| crystal | space group | method | CIELAB lightness L* | CIELAB a* | CIELAB yellow-blue coordinate b* | metric chroma C*_ab |
|---|---|---|---|---|---|---|
| TiAg3 | P4/nmm | r2SCAN | 89 | -1 | 2 | 2 |
| HfCr2Al5 | I4/mmm | r2SCAN | 79 | -2 | 2 | 2 |
| Ti2Fe3Al | P4/mmm | r2SCAN | 79 | 0.00 | -3 | 3 |
| Y6Zn2In | Immm | r2SCAN | 77 | 3 | 7 | 8 |
| Ca2Zn3InAl4 | P-4m2 | r2SCAN | 80 | 1 | -3 | 3 |
| TmAuIn | P-62m | r2SCAN | 80 | -3 | 10 | 10 |
| Pd15Sn4Bi | P4/mmm | r2SCAN | 85 | -1 | 2 | 2 |
| La3Ag9Al2 | Immm | r2SCAN | 84 | -2 | 6 | 7 |
| CsTe2O6 | Fd-3m | r2SCAN | 31 | 50 | 16 | 52 |
| YPd6Cu5 | Cmmm | r2SCAN | 79 | 0.00 | -1 | 1 |
| Ag2AuF8 | C2/m | r2SCAN | 80 | -18 | 23 | 29 |
| YMgPd2 | Fm-3m | r2SCAN | 77 | -4 | 21 | 21 |
| TiIrAl | P-62m | r2SCAN | 80 | -3 | 2 | 4 |
| Ir2CrAl | I4/mmm | r2SCAN | 80 | -2 | -1 | 2 |
| CrPd2Ag | P4/mmm | r2SCAN | 79 | 5 | 4 | 7 |
| LaIrIn | P-62m | r2SCAN | 77 | -6 | -2 | 6 |